Compound; Symmetry; Case; Functional; Remark; Result
WFePt2; P4/mmm, tetragonal; (110) face, film thickness 3.8 Å; PBEsol+DMFT; -; "largest lasting moment of a d shell in the paramagnet 2.862 μB; largest instantaneous moment of a d shell 2.970 μB"
Pb3Mn3P2TeO14; P321, trigonal; substitutional Ge impurity at the P site, site fraction 1/4; PBEsol+DMFT; not the ground state; "largest lasting moment of a d shell in the paramagnet 4.843 μB; largest instantaneous moment of a d shell 4.859 μB"
Mn6BGe2; P-62m; -; PBEsol+DMFT; -; "largest lasting moment of a d shell in the paramagnet 2.876 μB; largest instantaneous moment of a d shell 3.198 μB"
HfV2O6; C2/m, monoclinic; (110) face, film thickness 6.5 Å; PBEsol+DMFT; -; "largest lasting moment of a d shell in the paramagnet 0.980 μB; largest instantaneous moment of a d shell 1.573 μB"
Ti2NbMoSe8; Cm, monoclinic; -; PBEsol+DMFT; -; "largest lasting moment of a d shell in the paramagnet 0.372 μB; largest instantaneous moment of a d shell 1.810 μB"
Cs2MnZnF6; Fm-3m, cubic; -; PBEsol+DMFT; -; "largest lasting moment of a d shell in the paramagnet 4.923 μB; largest instantaneous moment of a d shell 4.931 μB"
WRu2Ir; Cmcm; -; PBEsol+DMFT; -; "largest lasting moment of a d shell in the paramagnet 0.078 μB; largest instantaneous moment of a d shell 1.528 μB; mass enhancement of the quasiparticles 1.103"
WRu2Zn; Fm-3m, cubic; neutral W vacancy, 32-atom simulation cell; PBEsol+DMFT; -; "largest lasting moment of a d shell in the paramagnet 0.111 μB; largest instantaneous moment of a d shell 1.486 μB"